{"formula": "RhAs2", "sg": "P21/c", "case": "start: r²SCAN, carriers: electrons", "xc": "G₀W₀@r2SCAN", "G₀W₀ conduction-band effective mass in the light-mass direction [m_e]": 0.60, "largest principal electron effective mass (G₀W₀) [m_e]": 0.79, "G0W0 electron density-of-states effective mass [m_e]": 0.89, "assured electron density-of-states effective mass (G0W0) [m_e]": 0.51, "G0W0 Fermi surface complexity factor for electrons": 1.5, "assured n-type complexity factor calculated with G0W0": 1.2}
{"formula": "BiInO4", "sg": "P2/c", "case": "start: HSE06, carriers: electrons", "xc": "G₀W₀@HSE06", "G₀W₀ conduction-band effective mass in the light-mass direction [m_e]": 0.15, "largest principal electron effective mass (G₀W₀) [m_e]": 0.20, "assured electron density-of-states effective mass (G0W0) [m_e]": 0.17, "G0W0 Fermi surface complexity factor for electrons": 1, "assured n-type complexity factor calculated with G0W0": 1}